amorphous form of InGaZnO₄, In atom (bonded to 6 O; 3.44 Å from the defect) at interstitial H (charge +1; as a hydroxyl; nearest metals In at 2.5 Å, Ga at 2.6 Å, Ga at 2.7 Å, Zn at 2.7 Å and In at 3.0 Å) by HSE06 on r²SCAN geometries (remark: such values missed their lab check, which had only other elements; a learned potential made the glass) -> ¹¹⁵In NQCC (C_Q) 171 MHz